Calculated properties

HfO2: monoclinic HfO2 with 2 N and 1 O added, structure e17d9c
functional: PBEsol
E_rel (start = 0): -0.91 eV